DFT results

At the r2SCAN, of the electrons alone, at long wavelengths level, orthorhombic SrZnF$_{4}$ (Cmc2$_{1}$, orthorhombic) shows a n of 1.511 and a birefringence Δn of 0.027. In the lab, SrZnF4 (I41/a) shows a refractive index of 1.455 (at 589 nm).
According to r2SCAN, of the electrons alone, trigonal K$_{2}$PdC$_{2}$ (P$\bar{3}$m1, trigonal) has a n of 2.223 and a birefringence Δn of 0.965.
According to r2SCAN, of the electrons alone, at long wavelengths, cubic thallium(I) chloride (Fm$\bar{3}$m, cubic) has a n of 2.012 and a birefringence Δn of 0.000. In the lab, TlCl (CsCl type, Pm-3m) shows a refractive index of 2.223 (at 650 nm).
According to r2SCAN, of the electrons alone, at long wavelengths, Ruddlesden-Popper Ba2SnO4 (I4/mmm) has a n of 1.997 and a birefringence Δn of 0.027.
According to r2SCAN, of the electrons alone, at long wavelengths, rhombohedral hafnium oxydifluoride (R$\bar{3}$m, rhombohedral) has a n of 1.593 and a birefringence Δn of 0.028.
At the r2SCAN, of the electrons alone, at long wavelengths level, monoclinic Zr$_{2}$VO$_{5}$(PO$_{4}$) (C2/m, monoclinic) shows a n of 1.950 and a birefringence Δn of 0.189.
According to r2SCAN, of the electrons alone, at long wavelengths, Na4TeO5 (P-1) has a n of 1.692 and a birefringence Δn of 0.081.
According to r2SCAN, of the electrons alone, at long wavelengths, monoclinic KBr$_{2}$(ClO$_{2}$) (C2, monoclinic) has a n of 2.059 and a birefringence Δn of 1.407.
According to r2SCAN, of the electrons alone, at long wavelengths, monoclinic YTiNbO$_{6}$ (P2$_{1}$/c, monoclinic) has a n of 2.316 and a birefringence Δn of 0.167.
According to r2SCAN, of the electrons alone, at long wavelengths, cubic antiperovskite Ca$_{3}$BiN has a n of 3.110 and a birefringence Δn of 0.000.
According to r2SCAN, of the electrons alone, at long wavelengths, YBiCu2S4 (P2/m) has a n of 3.463 and a birefringence Δn of 0.543.
According to r2SCAN, of the electrons alone, at long wavelengths, KTeO3 (Fm-3m) has a n of 2.785 and a birefringence Δn of 0.000.